Simulation summary

crystal	symmetry	case	functional	remark	result
reaction Rh(acac)(cod)(g) + 24 H2O(g) → Rh(s) + 13 CO2(g) + 67/2 H2(g)	-	acac: acetylacetonate, cod: 1,5-cyclooctadiene	optB88-vdW//rev-vdW-DF2	this method missed its lab check, putting depositions too far uphill	ΔEel for the reaction 11.00 eV; reaction free energy at 200 °C with each gas at 1 bar -6.43 eV; reaction free energy at 300 °C with each gas at 1 bar -8.81 eV; reaction free energy at 400 °C with each gas at 1 bar -11.27 eV
gas-phase reaction Cr(vtms)(CO)5 → Cr(vtms)(CO)4 + CO	-	vtms: vinyltrimethylsilane	ωB97M(2)//PBE0-D3(BJ)	this method missed its lab check	bond dissociation enthalpy, ΔH_298 130.6 kJ mol⁻¹
a-In-Ga-O (In:Ga = 2:1) containing an O_i defect	-	at a site where it rests at charge 0 as a peroxide ion, with O bonded to Ga at 1.98 Å, In at 2.30 Å, In at 2.32 Å, and O bonded to Ga at 2.13 Å, In at 2.13 Å	hybrid DFT (HSE06)	a learned potential made the glass; not checked against measurements, and a related check on crystals missed; a single hole may be bound too weakly; one site in one model	(0/-1) level's depth below the conduction band minimum 0.39 eV; (-1/-2) level's depth below the conduction band minimum 1.37 eV; (0/-1) level relative to the valence band maximum 1.99 eV; (-1/-2) level relative to the valence band maximum 1.01 eV
the gas-phase dissociation RuH(CO)3⁻ → RuH(CO)2⁻ + CO	-	-	ωB97M-V//ωB97X-D3(BJ)	not checked against measurements; unsure, as CCSD(T) disagrees	energy change on dissociation at 0 K 1.92 eV
substrate-free HfO2 film with a thickness of 8 cation layers, cut parallel to the (011) plane of the polar Pca21 crystal	-	polar axis c, with 3 H2O taken up on each face and 1 × (H⁺ taken off on the positive face and H⁺ added on the negative face) per 37 Å² cell	PBEsol on r2SCAN+rVV10 geometries	not checked against measurements; rough, as the bare film leaves this phase	reaction energy ΔE_rxn for H2O uptake (per cell, bare-film reference, negative if downhill) -7.452 eV
gas-phase dissociation Cu(hfac)(vtms)⁺ → Cu(hfac)⁺ + SiMe3(vinyl)	-	hfac: hexafluoroacetylacetonato, vtms: vinyltrimethylsilane	ωB97M-V//ωB97X-D3(BJ)	not checked against measurements; the double hybrid and the other functionals disagree	energy change on dissociation at 0 K 2.41 eV
HfZrO4	Cmmm	Ta on Zr's site	DFT (r2SCAN)	the spin is unsure	number of unpaired electrons (q = +1) 0.0; number of unpaired electrons (q = 0) 1; local magnetic moment on the Ta atom in charge state 0, within its PAW sphere 0.64 Bohr magnetons
In-Zn-O in the amorphous phase (In:Zn at. ratio 1:1)	-	In atom (bonded to 5 O; 2.87 Å from the defect) at interstitial H (charge -1; as H on metal; nearest metals In at 2.0 Å, In at 2.0 Å, Zn at 2.8 Å, In at 2.9 Å and In at 3.8 Å)	DFT (r2SCAN)	such values missed their lab check, which had only other elements; a learned potential made the glass; usually not the lowest form at this charge	C_Q(¹¹⁵In) -140 MHz; quadrupole asymmetry parameter η 0.42
amorphous Al2O3 with 7.2 OH per nm²	-	reaction C2H5S2* + H* → ethanedithiol at a full inhibitor layer of 1,2-ethanedithiol (bound by ethanedithiol + OH* → C2H5S2* + H2O; 2.7 per nm²), 1.11 nm² cell	optB88-vdW//r2SCAN+rVV10	r2SCAN+rVV10 missed its lab check on layers' densities and losses; one patch of a glass that a learned potential made; the reference surface relaxed to a lower form; the slab has a lower form	energy barrier 0.27 eV; reaction energy to the adsorbed products -0.09 eV; ΔE_rxn (separated products) 1.18 eV; energy required to desorb the gaseous product 1.26 eV
TaN	Fm-3m	randomly placed Ta vacancies, 2.9 per 100 lattice sites, or 6% of the Ta sites, atoms at rest, averaged over directions	PBEsol + Kubo-Greenwood	not checked against measurements; over 15% unsure, as the sampled cells differ; may be somewhat high, as the method gives the perfect crystal a resistivity too; the perfect host distorts too; part may come from the host's own distortion	ρ0 60.3 μΩ·cm; ratio of residual resistivity ρ0 to defect content 21 μΩ cm per % of sites
HCl on unpassivated, bare Ru(10-10)	-	coverage 1.09 per nm², reacted: split into Cl (on Ru) and H (on Ru), 1 Cl-H bond opened	RPBE	the same calculation in r2SCAN+rVV10 missed its lab check	E_ads for reactive adsorption from the gas phase (negative if exothermic) -1.76 eV
MgO	Fm-3m	interstitial Pt	hybrid DFT (HSE06)	a lower state may be missing; spin-orbit coupling matters here, and is left out; less sure for a partly filled d or f shell; a charge may not be stable; the host's gap may be too narrow; this method missed its lab check	(+2/+1) level relative to the valence band maximum 2.54 eV; (+2/+1) level's depth below the conduction band minimum 3.99 eV; (+1/0) level relative to the valence band maximum 2.71 eV; (+1/0) level's depth below the conduction band minimum 3.83 eV
conversion of adsorbed C2H5 and adsorbed oxygen into adsorbed C2H4 and adsorbed OH on Co(0001)	-	-	harmonic transition-state theory on rev-vdW-DF2	this method missed its lab check on barriers	base-10 logarithm of the per-site forward rate constant in s⁻¹ at 200 °C and unit coverages 4.5; base-10 logarithm of the per-site forward rate constant in s⁻¹ at 300 °C and unit coverages 6.0; base-10 logarithm of the per-site forward rate constant in s⁻¹ at 400 °C and unit coverages 7.0; 300 °C reverse rate constant per site at unit coverages, log10(k/s⁻¹) 5.5
Ni in place of one Si atom in the top plane of the Ru/Si-terminated CsCl-type RuSi(110) surface	-	-	BEEF-vdW on rescaled rev-vdW-DF2 geometries	the same calculation in rev-vdW-DF2 missed its lab check on pure metals	E_f(Ni_Si) referenced to solid Si and FM bulk Ni 1.50 eV; segregation energy ΔE_seg referenced to a like site 4.2 Å beneath the surface (negative values favour this site) 0.16 eV
amorphous InGaZnO4 of low density (5.53 g/cm³)	-	O atom (bonded to 2 Ga and 2 Zn at 1.91 to 2.16 Å), defect-free, quenched sample 4	r2SCAN with semicore states	such values missed their lab check; a learned potential made the glass	electric quadrupole coupling constant C_Q of the O-17 nucleus 3.70 MHz
a-SiO2 with a surface OH coverage of 4.1 per nm²	-	benzenethiol adsorbed, 1.45 nm² cell, gas at 10 Pa	transition-state theory on ωB97M-V//r2SCAN+rVV10	not checked against measurements; one patch of a glass that a learned potential made; the slab has a lower form	log10 of the equilibrium fractional coverage by the intact molecule at 250 °C, ignoring reactions -4.7
an isolated pair of neutral Ni and Ge atoms	-	lowest electronic state found, head-on collision, by centre-of-mass energy	scalar-relativistic Hartree-Fock	not checked against measurements	distance of closest approach r0 at E = 1 eV 1.999 Å; distance of closest approach r0 at E = 3 eV 1.814 Å; distance of closest approach r0 at E = 10 eV 1.513 Å; distance of closest approach r0 at E = 30 eV 1.259 Å; distance of closest approach r0 at E = 100 eV 0.999 Å; distance of closest approach r0 at E = 300 eV 0.781 Å
Ruddlesden-Popper Sr5Ti4O13	-	(001) film clamped to the lattice of SrMoO3, space group Cmc21, the ideal Ruddlesden-Popper cell's axes a ≤ b, single domain at 0 K and fixed strain	DFT (LDA)	the same calculation in r2SCAN+rVV10 missed its lab check; the cell is polar, so this may be a frozen ferroelectric's response	lowest principal static dielectric constant 34.5; intermediate principal static dielectric constant 94.2; largest principal zero-frequency dielectric constant 138
dissociative ionization of gaseous CH3CF=CH2 to CH2CFCH2⁺ + H + 2e⁻ by electron impact	-	parent molecule: 2-fluoropropene	B2GP-PLYP-D3(BJ)//ωB97X-D3(BJ)	this method's mean absolute error is over its lab check's limit	reaction threshold energy from thermochemistry at 0 K 12.17 eV
bare NiSi(010), in the setting Pnma, whose b is the shortest axis	-	C atom (bonded to H and 2 C, and to Si of the surface) of intact adsorbed pyridine, coverage 0.89 per nm²	r2SCAN on r2SCAN+rVV10 geometries	the thin slab distorts; the surface is metastable, as it has a lower form	ground-state partial charge on C from Bader analysis -0.21 e; Bader charge on C in the core-hole state, including the charge of the hole -1.37 e; Bader electrons gained by the adsorbate upon core-hole creation (overestimates the charge transfer) 0.67
Cu(111) (clean surface)	-	C atom (in C5H5; bonded to H and 2 C) of the adsorbed product of the step RuCp2 → Ru(C5H5)* + C5H5*, coverage 1.14 per nm²	RPBE ΔSCF on r2SCAN+rVV10 geometries	its lab check passed, but had no case like this; the product may have lower forms	binding energy Eb of the carbon 1s level with respect to the Fermi energy after calibration to one experimental line 284.22 eV
gas-phase reaction MoO2Br → MoOBr + O	-	-	a collision-limit estimate on ωB97M-V//PBE0-D3(BJ) with Lindemann falloff	not checked against measurements	lg(k_upper / s⁻¹) at 300 °C, 100 Pa of N2 -39.4
Σ9 (114)[1-10] symmetric tilt grain boundary in rock-salt TiC	-	-	DFT (PBEsol)	not checked against measurements	GB energy 1.808 J/m^2
Si3Ge (P-4m2) with a substitutional Al concentration of 3.8×10²⁰/cm³ (3.12% of Ge lattice sites)	-	ordered alloy, periodic array of neutral dopants, at the undoped r2SCAN lattice, no spin-orbit coupling	DFT (r2SCAN)	not checked against measurements	free-hole count per dopant 1